Simulation summary

At the DFT (LDA) level, triclinic GeI₂SiTe₂ (space group P1̄) (remark: doubtful: it includes the strain energy of another functional's geometry) shows a heat of formation of -0.25 eV atom⁻¹.
According to WC, monoclinic Ag₂HgSe₃SiTe (space group Cm) (remark: doubtful: it includes the strain energy of another functional's geometry) has a heat of formation of -0.18 eV atom⁻¹.
At the DFT (LDA) level, hexagonal NbNi₂ (space group P6/mmm) shows a heat of formation of -0.18 eV atom⁻¹.
According to GAM, CsNaIn2Si2 (space group P4mm) has a heat of formation of 0.26 eV atom⁻¹.
At the hybrid DFT (HSE06) level, tetragonal Cu₂S₄SiSn (space group I4̄2m) shows a heat of formation of -0.49 eV atom⁻¹.
At the DFT (r2SCAN) level, Li2TlAsS4 (space group I-42m) shows a heat of formation of -0.78 eV atom⁻¹.
At the optB86b-vdW level, AgZn2Ga (space group R3m) (remark: doubtful: it includes the strain energy of another functional's geometry) shows a heat of formation of 0.00 eV atom⁻¹.
According to DFT-PBEsol, orthorhombic AgAu₂La₄Zn₅ (space group Fmm2) has a heat of formation of -0.48 eV atom⁻¹.
According to r²SCAN+D3(BJ), trigonal Al₂GeO₆Zn (space group P3̄m1) has a heat of formation of -2.36 eV atom⁻¹.
According to DFT (r2SCAN), MgZnSeTe (space group Cc) has a heat of formation of -0.96 eV atom⁻¹.
According to SCAN+rVV10, AgIn3As2Te2 (space group P-4m2) has a heat of formation of -0.28 eV atom⁻¹.
According to DFT (r2SCAN), rhombohedral Ca₂CuPd₃ (space group R3̄m) has a heat of formation of -0.63 eV atom⁻¹.
According to WC, monoclinic Co₃Fe₂Ni (space group C2/m) (remark: doubtful: it includes the strain energy of another functional's geometry) has a heat of formation of 0.01 eV atom⁻¹.
At the DFT (r2SCAN) level, monoclinic CaO₈P₂Zr (space group C2/m) shows a heat of formation of -3.03 eV atom⁻¹.
At the DFT (r2SCAN) level, rhombohedral GeSc₂Zn₃ (space group R3̄m) shows a heat of formation of -0.45 eV atom⁻¹.
According to DFT-PBEsol, tetragonal AsCuGaZn₄ (space group P4/mmm) has a heat of formation of 0.04 eV atom⁻¹.
According to DFT-PBEsol, rhombohedral Br₂Li₄NNa (space group R3̄m) has a heat of formation of -1.03 eV atom⁻¹.
At the DFT-PBEsol level, CsSnTe3 (space group P-1) shows a heat of formation of -0.46 eV atom⁻¹.
At the DFT (r2SCAN) level, Sc3Sb2S (space group P-3m1) shows a heat of formation of -1.42 eV atom⁻¹.
At the r²SCAN+SOC level, tetragonal N₄NbTi₃ (space group I4/mmm) shows a heat of formation of -1.74 eV atom⁻¹.
At the SevenNet-0 (machine-learned potential) level, orthorhombic HfN₄VZr₂ (space group Pmmm) shows a heat of formation of -1.48 eV atom⁻¹.
According to hybrid DFT (HSE06), tetragonal GeNb₄Sc₄Sn₃ (space group I4mm) has a heat of formation of -0.56 eV atom⁻¹.
According to hybrid DFT (HSE06), wurtzite GeSi (remark: doubtful: it includes the strain energy of another functional's geometry) has a heat of formation of 0.03 eV atom⁻¹.
At the r²SCAN+D3(BJ) level, orthorhombic Hg₃MgS₂Se₂ (space group Fmm2) shows a heat of formation of -0.57 eV atom⁻¹.
At the DFT-PBEsol level, trigonal GaInO₆Sc₂ (space group P3̄m1) shows a heat of formation of -2.54 eV atom⁻¹.
At the r²SCAN+rVV10 level, tetragonal Cu₃Ir (space group I4/mmm) shows a heat of formation of 0.15 eV atom⁻¹.
At the DFT-PBEsol level, trigonal CTi₂ (space group P3̄1m) shows a heat of formation of -0.65 eV atom⁻¹.
At the hybrid DFT (HSE06) level, orthorhombic SiZn₃ (space group Pmm2) shows a heat of formation of 0.25 eV atom⁻¹.
At the hybrid DFT (HSE06) level, Ti3WRu4 (space group P4/mmm) (remark: doubtful: it includes the strain energy of another functional's geometry) shows a heat of formation of -0.69 eV atom⁻¹.
According to PET-MAD-S 1.6 (machine-learned potential), Li4NF (space group R-3m) has a heat of formation of -1.28 eV atom⁻¹.
According to hybrid DFT (HSE06), orthorhombic Al₃As₃Ga₂Sb₂ (space group Imm2) has a heat of formation of -0.41 eV atom⁻¹.
According to DFT-PBEsol, chalcopyrite MgN₂Si has a heat of formation of -1.28 eV atom⁻¹.